Simulation summary

InGaZnO₄ in a low-density amorphous state at 4.75 g/cm³, Ga atom (with a share of the trapped electrons; neighbours O at 1.82, 1.91 and 2.03 Å; nearest metal Zn at 2.49 Å; 2.35 Å from the defect) at an O vacancy (charge 0; the missing O was bonded to 2 Ga and 1 Zn; nearest metals Ga at 2.1 Å, Ga at 2.4 Å, Zn at 2.6 Å, In at 3.6 Å and In at 3.6 Å); r2SCAN (remark: a learned potential made the glass); defect-induced increase in the s-electron population of the atom's sphere 0.09